- PdAsS (P213, No. 198): r²SCAN net magnetic moment μ 0.00 μB/atom
- Mo5As4 (I4/m, No. 87): r²SCAN net magnetic moment μ 0.00 μB/atom
- Ag2MnGeS4 (I-4, No. 82): HSE net magnetic moment μ 0.00 μB/atom
- YCo3GeB (P6/mmm, No. 191): r²SCAN (remark: the magnetic order is undecided) net magnetic moment μ 0.00 μB/atom
- BaCaPt8B2 (P6/mmm, No. 191): r²SCAN net magnetic moment μ 0.00 μB/atom
- Na3PtO4 (P2/c): r²SCAN (remark: the magnetic order is undecided) net magnetic moment μ 0.12 μB/atom
- ZrSiTe (P4/nmm, No. 129): r2SCAN+rVV10 net magnetic moment μ 0.00 μB/atom
- Fe3GaSi2 (P-3m1): r²SCAN net magnetic moment μ 0.00 μB/atom
- Cr3BO6 (Pnma, No. 62): r²SCAN (remark: the magnetic order is undecided) net magnetic moment μ 0.00 μB/atom
- CaMnSb2 (P4/nmm, No. 129): r²SCAN net magnetic moment μ 0.00 μB/atom
- Ti4MoCo (Amm2, No. 38): r²SCAN (remark: the magnetic order is undecided) net magnetic moment μ 0.00 μB/atom
- YAlTe3 (Cmc21): r2SCAN+rVV10 net magnetic moment μ 0.00 μB/atom
- As4Se4 (P21/c): r²SCAN net magnetic moment μ 0.00 μB/atom
- KYBeF6 (P21/m): r²SCAN net magnetic moment μ 0.00 μB/atom
- Co13Ni3 (Amm2, No. 38): r²SCAN net magnetic moment μ 1.59 μB/atom
- Y3Rh4Ge13 (Pm-3n, No. 223): r²SCAN net magnetic moment μ 0.00 μB/atom